Simulation summary

Q: What does revTPSS give for Ir₃Cu (space group Pm3̄m, #221)?
A: The volume is 14 Å³/atom.